First-principles data

DD-PBE0 on HSE06 geometries gives a Be(i)-Mn(Ga) pair in hexagonal GaN (charge +1, spin 5/2, about Cs symmetry, nucleus: N with 1 Be at 1.66 Å, 3 Ga at 1.98 to 2.06 Å and 1 Mn at 2.18 Å, 2.18 Å from the atom with the most spin, mean of 2 alike) an isotropic ¹⁴N hyperfine coupling a of 2.96 MHz, an axial ¹⁴N hyperfine coupling b (A∥ = a + 2b) of 0.46 MHz, a quadrupole coupling eQVzz/h of ¹⁴N of -1.15 MHz and a net spin on the atom (in its Voronoi cell) of 0.068 electrons.
r2SCAN on HSE06 geometries gives a H(i)-Be(Al) pair in 2H-AlN (charge -1, spin 1/2, about Cs symmetry, nucleus: N with 4 Al at 1.87 to 1.92 Å and 1 H at 2.14 Å, 2.14 Å from the atom with the most spin) (remark: this charge is never the stable one; in a test radical the isotropic part was over 25% off the all-electron value) an isotropic ¹⁴N hyperfine coupling a of 12.4 MHz and an axial ¹⁴N hyperfine coupling b (A∥ = a + 2b) of 3.05 MHz.